With r²SCAN, we obtain for Mg5Ca2As3N2 (No. 139) a real relative permittivity (n² − k²) at 633 nm of 4.7 and an imaginary permittivity ε″ at 633 nm of 0.74. With r²SCAN, we obtain for U2SbO2 (No. 139) a real relative permittivity (n² − k²) at 633 nm of 4.8 and an imaginary permittivity ε″ at 633 nm of 8.6. With r²SCAN, we obtain for GaPtPd6 (No. 123) a real relative permittivity (n² − k²) at 633 nm of -14 and an imaginary permittivity ε″ at 633 nm of 19. Calculations on PtSr2Si3 (No. 191) with r²SCAN yield a real relative permittivity (n² − k²) at 633 nm of 5.0 and an imaginary permittivity ε″ at 633 nm of 7.6. Calculations on Ti4C2As (Cmcm) with r²SCAN yield a real relative permittivity (n² − k²) at 633 nm of 4.9 and an imaginary permittivity ε″ at 633 nm of 15. Calculations on LiMg2Ag (Fm-3m) with r²SCAN yield a real relative permittivity (n² − k²) at 633 nm of -8.4 and an imaginary permittivity ε″ at 633 nm of 2.1. With r²SCAN, we obtain for Pt3Se4 (No. 227) a real relative permittivity (n² − k²) at 633 nm of 0.71 and an imaginary permittivity ε″ at 633 nm of 22. With r²SCAN, we obtain for Sn3GaRh4Ca2 (No. 115) a real relative permittivity (n² − k²) at 633 nm of -7.4 and an imaginary permittivity ε″ at 633 nm of 14. Calculations on Pd6MgSb (No. 123) with r²SCAN yield a real relative permittivity (n² − k²) at 633 nm of -7.1 and an imaginary permittivity ε″ at 633 nm of 25. Calculations on SnHf3C (No. 63) with r²SCAN yield a real relative permittivity (n² − k²) at 633 nm of 3.8 and an imaginary permittivity ε″ at 633 nm of 16. Calculations on ZnRh5Ca2As2 (No. 127) with r²SCAN yield a real relative permittivity (n² − k²) at 633 nm of -2.7 and an imaginary permittivity ε″ at 633 nm of 20. With r²SCAN, we obtain for Ni6ZnGa5 (Cmmm) a real relative permittivity (n² − k²) at 633 nm of -1.3 and an imaginary permittivity ε″ at 633 nm of 9.0. Calculations on In4NiPr (No. 63) with r²SCAN yield a real relative permittivity (n² − k²) at 633 nm of -2.4 and an imaginary permittivity ε″ at 633 nm of 27. With r²SCAN, we obtain for Ta3W2Mo3 (Immm) a real relative permittivity (n² − k²) at 633 nm of -3.2 and an imaginary permittivity ε″ at 633 nm of 25. With r²SCAN, we obtain for GaZn2Pd4Hf (No. 123) a real relative permittivity (n² − k²) at 633 nm of 0.12 and an imaginary permittivity ε″ at 633 nm of 11. With r2SCAN+rVV10, we obtain for Y2CaSrTe4 (No. 10) a real relative permittivity (n² − k²) at 633 nm of 2.5 and an imaginary permittivity ε″ at 633 nm of 1.8. With r²SCAN, we obtain for Ni2Zr2Ge (No. 127) a real relative permittivity (n² − k²) at 633 nm of 3.0 and an imaginary permittivity ε″ at 633 nm of 23. With r²SCAN, we obtain for ZnVGd2As2O2 (No. 115) a real relative permittivity (n² − k²) at 633 nm of 7.8 and an imaginary permittivity ε″ at 633 nm of 2.6. With r²SCAN, we obtain for Cu10HfCa (No. 47) a real relative permittivity (n² − k²) at 633 nm of -9.7 and an imaginary permittivity ε″ at 633 nm of 12. With r²SCAN, we obtain for GaZn6Ca2 (No. 164) a real relative permittivity (n² − k²) at 633 nm of -19 and an imaginary permittivity ε″ at 633 nm of 16. With r²SCAN, we obtain for Ir3ErB2 (No. 191) a real relative permittivity (n² − k²) at 633 nm of 8.1 and an imaginary permittivity ε″ at 633 nm of 16. With r²SCAN, we obtain for Au5Ni2La4 (No. 10) a real relative permittivity (n² − k²) at 633 nm of -2.0 and an imaginary permittivity ε″ at 633 nm of 14. With r²SCAN, we obtain for Al4Zn3PdCa2 (No. 115) a real relative permittivity (n² − k²) at 633 nm of -5.9 and an imaginary permittivity ε″ at 633 nm of 18. Calculations on PdFeTa2 (No. 123) with r²SCAN yield a real relative permittivity (n² − k²) at 633 nm of -5.2 and an imaginary permittivity ε″ at 633 nm of 18. Calculations on SrPtAuBi2 (P21/m) with r2SCAN+rVV10 yield a real relative permittivity (n² − k²) at 633 nm of 1.7 and an imaginary permittivity ε″ at 633 nm of 17. With r²SCAN, we obtain for Al2Ni6Dy3 (No. 229) a real relative permittivity (n² − k²) at 633 nm of -15 and an imaginary permittivity ε″ at 633 nm of 33. Calculations on InAu2Ca (No. 225) with r²SCAN yield a real relative permittivity (n² − k²) at 633 nm of -21 and an imaginary permittivity ε″ at 633 nm of 6.9. Calculations on Fe4MnY (No. 216) with r²SCAN yield a real relative permittivity (n² − k²) at 633 nm of -4.0 and an imaginary permittivity ε″ at 633 nm of 24. Calculations on CuSeS (No. 31) with r²SCAN yield a real relative permittivity (n² − k²) at 633 nm of 1.5 and an imaginary permittivity ε″ at 633 nm of 2.7. With r²SCAN, we obtain for Mn3Si (I4/mmm) a real relative permittivity (n² − k²) at 633 nm of 6.7 and an imaginary permittivity ε″ at 633 nm of 24. Calculations on YRh2Ge (P63/mmc) with r²SCAN yield a real relative permittivity (n² − k²) at 633 nm of -6.3 and an imaginary permittivity ε″ at 633 nm of 22. Calculations on Ga3LaGe (No. 63) with r²SCAN yield a real relative permittivity (n² − k²) at 633 nm of -12 and an imaginary permittivity ε″ at 633 nm of 27.